alpha-quartz silica, antimony-on-silicon substitution, charge 0, spin 1/2, about C1 symmetry, nucleus: Sb with 4 O at 1.90 to 1.99 Å, part of the defect and with the most spin by PBEsol on HSE06 geometries => electric quadrupole coupling eQV_zz/h of the antimony-121 nucleus -181 MHz, spin-up minus spin-down electron count in the atom's Voronoi cell 0.352 electrons
monoclinic InGaZnO₄ (IGZO) in P2/m, antimony-on-gallium substitution, Ga and Zn ordered in rows, charge +1, spin 1/2, about Cs symmetry, nucleus: Sb with 5 O at 1.94 to 2.15 Å, part of the defect and with the most spin by r2SCAN on HSE06 geometries (remark: this charge is never the stable one) => electric quadrupole coupling eQV_zz/h of the antimony-121 nucleus 96.0 MHz, spin-up minus spin-down electron count in the atom's Voronoi cell 0.276 electrons
α-alumina, antimony-on-aluminum substitution, charge -3, spin 1/2, about C1 symmetry, nucleus: Sb with 3 O at 2.12 to 2.34 Å, part of the defect and with the most spin by PBEsol on HSE06 geometries (remark: this charge is never the stable one) => electric quadrupole coupling eQV_zz/h of the antimony-121 nucleus 1163 MHz, spin-up minus spin-down electron count in the atom's Voronoi cell 0.379 electrons
Si (silicon), substitutional carbon adjacent to substitutional antimony, charge 0, spin 1/2, about C3v symmetry, nucleus: Sb with 3 Si at 2.57 to 2.58 Å and 1 C at 2.58 Å, part of the defect, 2.58 Å from the atom with the most spin by HSE06 hybrid DFT => electric quadrupole coupling eQV_zz/h of the antimony-121 nucleus -102 MHz, electric field gradient asymmetry parameter 0.00, spin-up minus spin-down electron count in the atom's Voronoi cell 0.141 electrons, s-projected spin magnetization within the atom's PAW sphere 0.065 electrons, p-orbital spin population in the atom's PAW sphere 0.032 electrons, d-orbital spin population in the atom's PAW sphere 0.006 electrons